Task: estimate the DFT-HSE06 result for BeHgSn2As4 [I-4].
Answer: computed minimum direct band gap 0.453 eV

Q: What does HSE06+D3 give for HfTiS3Se [#6] (+1% biaxial strain in the (100) plane)?
A: The computed minimum direct band gap is 1.057 eV, the strain-induced change in total energy is 1.862 meV atom⁻¹ and the mean in-plane normal stress in the tension-positive convention is 1.609 GPa.

Task: estimate the DFT-HSE06 result for Sr3Sc3Ge2NbO14 [P321].
Answer: computed minimum direct band gap 5.633 eV

Task: estimate the DSH result for barium zincate [#152].
Answer: computed minimum direct band gap 5.163 eV